Crystal, System, Method, Remark, Sharvin-corrected specific resistance [fΩ m²], Mean electron reflection probability [%], G/A (Landauer) [×10¹⁵ S/m²]
C54 TiSi2(001) / about 10 Å of melt-quenched TaN / C54 TiSi2(001) junction, "the lowest in energy of 3 small samples, listed from the bottom up, close-packed rows parallel, with a the shortest axis and c the longest", PBEsol + Landauer transport, the same calculation in r2SCAN missed its lab check on sharp joins of pure metals; a learned potential made the glass, 6.12, 76.7, 0.1253